r2SCAN gives sulfur at the (112̄2)[11̄00] symmetric tilt grain boundary in hcp ruthenium (most stable interstitial site, one solute atom per 0.95 nm²) (remark: this method missed its lab check) a segregation energy from substitutional solution in bulk ruthenium (negative when the solute is bound) of -0.65 eV.